Simulation summary

According to r2SCAN+SOC, Co2MnRu (space group #123) has a Mn orbital moment for magnetization along the c axis of 0.023 Bohr magnetons, a Ru orbital moment for magnetization along the c axis of 0.067 Bohr magnetons, an orbital moment of Mn for a-axis magnetisation of 0.016 Bohr magnetons and an orbital moment of Ru for a-axis magnetisation of 0.060 Bohr magnetons.